First-principles data

With HSE12, we obtain for LiAg in Fd-3m a calculated bandgap energy of 0.00 eV.
With GGA-PBEsol, we obtain for IrPdO4 in Cmmm (ε_biax = +0.75% in the (001) plane) a lowest Γ-point phonon frequency excluding acoustic modes (imaginary reported as negative) of -126.8 cm⁻¹.
Calculations on Ga2AlSb3 in I-4m2 (uniaxially strained by +1.2% along [100]) with GGA-PBEsol yield a V/N of 29.0 Å³/atom.
Calculations on Sr2PtO4 in Imma with GGA-PBEsol yield a hole effective mass mh* harmonically averaged over directions of 1.727 m0, a G_VRH of 17.67 GPa, a VRH Young's modulus of 49.98 GPa, a Poisson's ratio νH in the Hill approximation of 0.415 and a longitudinal sound speed in the polycrystalline material of 4.302 km/s.
Calculations on Li2HgSnSeTe3 in Cm with GW (G0W0 from r2SCAN) yield a calculated minimum vertical band gap of 1.520 eV.
With vdW-DF2, we obtain for Ti2NbZn in I4/mmm a mean density of states in a window of roughly ±0.2 eV centred on EF of 1.196 states/eV per atom and a mean Fermi velocity ⟨vF⟩ of 2.480 10⁵ m/s.
Calculations on Nb3Mo2WB6 in C2 with MACE-MPA-0 (machine-learned potential) yield a heat of formation of -0.65 eV per atom.
Calculations on V3CN2 in Ima2 with BEEF-vdW yield a mean density of states in a window of roughly ±0.4 eV centred on EF of 0.331 states/eV per atom.
With AM05, we obtain for ScRu2Ga in Fm-3m (with the lattice vectors of ScCu2Ga) a mean density of states in a window of roughly ±0.2 eV centred on EF of 1.142 states/eV per atom and a mean Fermi velocity ⟨vF⟩ of 3.356 10⁵ m/s.
Calculations on NiAs-type titanium(II) sulfide (ε_biax = -2.4% in the (10-10) plane) with HSE yield a mean Fermi velocity ⟨vF⟩ of 3.466 10⁵ m/s, an energy difference ΔE with respect to the unstrained lattice of 13.84 meV/atom and an average in-plane stress (σxx + σyy)/2 (tensile > 0) of -7.299 GPa.
Calculations on LuWN3 in P2_1/m with PET-MAD-S 1.6 (machine-learned potential) yield a G_VRH of 39.84 GPa, a VRH Young's modulus of 99.85 GPa, a Poisson's ratio νH in the Hill approximation of 0.253, a longitudinal sound speed in the polycrystalline material of 3.638 km/s, a transverse sound velocity vt of the polycrystalline aggregate of 2.092 km/s and a Debye temperature from elastic constants of 282.9 K.
With r²SCAN, we obtain for In3AlO6 in P-6m2 (uniaxially strained by +1.6% along [11-20]) (remark: without LO-TO splitting) a highest phonon wavenumber at q = 0 (without LO–TO splitting) of 768 cm⁻¹.
With HSE, we obtain for Sr2CaAu in Amm2 (remark: doubtful: it includes the strain energy of another functional's geometry) a heat of formation of -0.34 eV per atom.
Calculations on Ta4C2PS in P-6m2 with GGA-PBEsol yield an electron-phonon resistivity at 300 K of 33.5 uOhm cm.
Calculations on calcium magnesium silicide in P4/nmm with PET-OMAD-S (machine-learned potential) yield a bulk modulus B0 of 49 GPa.
Calculations on Cu2HgSnSe2Te2 in Fmm2 with PET-OMAD-S (machine-learned potential) yield a bulk modulus B0 of 54 GPa.